Compound; Symmetry; Functional; Remark; Formation energy [eV/atom]
AgAlZr; P-62m, No. 189; PET-OMAD-S (machine-learned potential); -; -0.28
Au2W; P6/mmm, No. 191; DFT (PBEsol); -; 0.49
ZnCdNbN3; Cm; SevenNet-0+D3(BJ) (machine-learned potential); -; -0.33
AtBr2Cl; Cmc2_1, No. 36; PET-MAD-S 1.6+D3(BJ) (machine-learned potential); -; -0.41
C5Mo2Ta2W; R3m, No. 160; DFT (PBEsol); -; -0.19
Pd3Rh; Pmmn, No. 59; DFT (PBEsol); -; 0.12
AuRh7; Fm-3m; mBEEF; -; 0.11
Mo5Ti3; P4/mmm, No. 123; optB88-vdW; doubtful: it includes the strain energy of another functional's geometry; -0.15
CdHgMgS4Zn; Cm, No. 8; PBEsol+D3(BJ); doubtful: it includes the strain energy of another functional's geometry; -0.84
Hf4S5Se5Zr; P3m1, No. 156; rVV10; -; -1.49
Ca4Ga6O12S; I-43m; r2SCAN meta-GGA; -; -2.44
CuI6Ir; C2/m, No. 12; rev-vdW-DF2; -; -0.39